According to DFT (r2SCAN), Al<sub>2</sub>Au<sub>3</sub>Ag<sub>2</sub> (No. 12) has a states at the Fermi level per eV per atom of its element (Ag 4d) of 0.050, a states at the Fermi level per eV per atom of its element (Au 5d) of 0.076 and a states at the Fermi level per eV per atom of its element (Al 3p) of 0.39. At the r²SCAN with spin–orbit coupling level, C<sub>7</sub>H<sub>20</sub>ClO<sub>2</sub>PSi<sub>2</sub> (No. 2) shows a valence spin splitting of 0.00 meV, a valence spin splitting coefficient α of 0.00 eV Å, a conduction spin splitting of 0.00 meV and a conduction spin splitting coefficient α of 0.00 eV Å.